hybrid DFT (HSE06) run on Ru2CoAl2 (space group I4/mmm) finished: calculated energy gap = 0.00 eV
rSCAN run on Ca4SbBr5 (space group No. 12), +1.5% uniaxial strain along [010] finished: calculated energy gap = 1.81 eV